CdCoC2O6 in R-3, #148, neutral F interstitial, 40-atom host supercell; PBEsol; max. displacement of host atoms 1.322 angstrom